First-principles data

Formula & System & Theory & Remark & Result \\
\hline
α-cristobalite SiO2(101) with 4.9 single silanols per nm² & etch step (*O)3SiF + CF2(g) → (*O)2SiF-CF2-*O (CF2 inserting into the Si-O back bond), 1.63 nm² cell & r2SCAN+rVV10 & this method missed its lab check on barriers & ΔE‡ relative to the adsorbed reactants 0.71 eV; ΔE‡ measured from the separated reactants 0.29 eV; backward activation energy Ea,b 1.12 eV \\
(2×1)-reconstructed Ge(100) surface with each dimer atom capped by a single H & etch step (*Ge)GeH3 + H(g) → *Ge• + GeH4(g) (H• breaking the last Ge-Ge back bond; once the site has reacted with 2 H2), 1.28 nm² cell & r2SCAN+rVV10 & this method missed its lab check on barriers; no saddle was found; semilocal DFT tends to lower or remove radicals' barriers & reaction barrier relative to the initial structure of the pathway 0.00 eV; effective activation energy Ea,eff (largest rise from any state to any subsequent state, desorption included) 0.26 eV \\